DFT results

Ba3ZrTi2O9 (Cmmm), +0.8% uniaxial strain along [100] / PW91 / calculated E_g 1.94 eV
ordered Hf0.5Zr0.5O2 (P2_1/m) / HSE06@PBE / calculated E_g 6.25 eV